Calculated properties

HfTi$_{2}$N [Cmmm] | PBEsol | V/N: 14 Å^3/atom
Ti$_{6}$NiAl [Pm$\bar{3}$], (001) biaxial strain, ε = -0.5% | MEAM (force field) | strain energy per atom: 0.761 meV atom⁻¹ | mean biaxial stress (tension positive): -1.519 GPa
wurtzite CdSe [P6$_{3}$mc], [1$\bar{1}$00] axis strained uniaxially by -1.2% | optB88-vdW | electron effective mass m*: 0.05 m₀; vs measured: unstrained CdSe (P63mc): electron mass = 0.13 m_e (mean value)
SrHg$_{2}$Ga$_{2}$ [P4/nmm] | MACE-MPA-0 (machine-learned potential) | VRH shear modulus G: 8.37 GPa | Young's modulus (Voigt–Reuss–Hill average): 23.39 GPa | elastic stiffness c11: 53.16 GPa | elastic stiffness c12: 24.28 GPa | elastic stiffness c13: 33.78 GPa | elastic stiffness c33: 57.62 GPa
Zr$_{2}$Ir$_{3}$CuSi$_{4}$ [P$\bar{4}$m2], (001) biaxial strain, ε = +3% | LDA | mean density of states in a window of roughly ±0.2 eV centred on E$_{F}$: 0.479 states/eV per atom
BaYBS4 [C2/m] | PET-MAD-S 1.6+D3(BJ) (machine-learned potential) | lowest zone-centre optic mode frequency (negative when imaginary): -44.45 cm-1
Hf$_{2}$ZrNbS$_{8}$ [P3m1], pressurized to 4 GPa | rev-vdW-DF2 | V/N: 20 Å^3/atom
W$_{5}$MoN$_{6}$ [P3m1], (0001) biaxial strain, ε = -2% | BEEF-vdW | mean density of states in a window of roughly ±0.4 eV centred on E$_{F}$: 0.671 states/eV per atom | strain energy per atom: 13.88 meV atom⁻¹ | mean biaxial stress (tension positive): -9.496 GPa